Computed values

## Ge2Sb2Se7 in Cmcm
r2SCAN+rVV10 results
net magnetization: 0.0 Bohr magnetons per atom

## NaFe$_{4}$N$_{4}$ in P$\bar{3}$m1
r2SCAN results
net magnetization: 0.0 Bohr magnetons per atom

## SrRhCu in Imma
r2SCAN results
net magnetization: 0.0 Bohr magnetons per atom

## BaTa$_{3}$GaN in Cmcm
r2SCAN results
net magnetization: 0.0 Bohr magnetons per atom

## GeWO$_{5}$ in Cc
r2SCAN+rVV10 results
net magnetization: 0.0 Bohr magnetons per atom

## BaBi in P-62m
r2SCAN results
net magnetization: 0.0 Bohr magnetons per atom

## Gd$_{3}$CuO$_{6}$ in P$\bar{1}$
r2SCAN+U results
net magnetization: 0.0 Bohr magnetons per atom

## LaMn$_{2}$SnBi$_{2}$ in P4/nmm
r2SCAN+rVV10 results
net magnetization: 0.0 Bohr magnetons per atom

## Ir(NO$_{2}$)$_{3}$ in R3
r2SCAN results
net magnetization: 0.0 Bohr magnetons per atom

## NiPd$_{2}$Hg in P4/mmm
r2SCAN results
net magnetization: 0.0 Bohr magnetons per atom

## Ca6Sn2O7F2 in P-3
r2SCAN results
net magnetization: 0.0 Bohr magnetons per atom

## Ba$_{3}$YN$_{3}$ in P2$_{1}$/c
r2SCAN+rVV10 results
net magnetization: 0.0 Bohr magnetons per atom

## CuIr$_{2}$O$_{5}$ in Pmma
r2SCAN results
net magnetization: 0.0 Bohr magnetons per atom

## MgCoPdO$_{3}$ in P2$_{1}$/m
r2SCAN+U results
net magnetization: 0.0 Bohr magnetons per atom

## NaAgF$_{4}$ in I4/mcm
r2SCANh results
net magnetization: 0.0 Bohr magnetons per atom

## Ti$_{3}$V$_{10}$O$_{16}$ in Pm$\bar{3}$n
r2SCAN+U results
net magnetization: 0.0 Bohr magnetons per atom

## Cu$_{2}$RuO$_{4}$ in P2/m
r2SCAN results
net magnetization: 0.0 Bohr magnetons per atom

## AgAu$_{2}$BiO in I4/mmm
r2SCAN+rVV10 results
net magnetization: 0.0 Bohr magnetons per atom

## CrPt in C2/m
r2SCAN results
net magnetization: 0.0 Bohr magnetons per atom

## Tl$_{3}$LuCd$_{4}$Zn$_{6}$Mn$_{2}$Sc$_{2}$S$_{18}$ in P2/m
r2SCAN results
net magnetization: 0.0 Bohr magnetons per atom

## AgHgF$_{2}$ in I4/mmm
r2SCAN results
net magnetization: 0.0 Bohr magnetons per atom

## LiZrON in Cmcm
r2SCAN+rVV10 results
net magnetization: 0.0 Bohr magnetons per atom

## Cu$_{3}$SiO$_{3}$ in P2$_{1}$
r2SCAN results
net magnetization: 0.0 Bohr magnetons per atom

## TiIn2Ge in Cmcm
r2SCAN results
net magnetization: 0.0 Bohr magnetons per atom